r2SCAN meta-GGA run on BaPdSn(0 1 0) slab (space group P21/c), BaSn termination above Pd finished: outward shift δz of outer Sn atoms with respect to mid-slab = -0.09 Å, outward shift δz of outer Ba atoms with respect to mid-slab = 0.03 Å
r2SCAN meta-GGA run on GaTaO4 (space group C2/m), (111) surface, ending in O over TaO and Ga finished: outward shift δz of outer O atoms with respect to mid-slab = -0.02 Å